Compound & System & Theory & Remark & Arsenic 3d5/2 core-electron binding energy shift (ΔCEBE) from the same level in the substrate [eV] \\
\hline
pristine GaAs(110) & surface As atom (bonded to 3 Ga, and to W of the adsorbate; 0.3 Å below the adsorbate-free surface's top heavy atom) beside the adsorbed product of the step WF6 → WF5* + F*, 0.74 nm⁻² coverage & HSE06 ΔSCF on r2SCAN+rVV10 geometries & its lab check passed, but had no case like this; the product may have lower forms; less sure, as electrons probably drifted into a level that the hole pulls down & 0.33 \\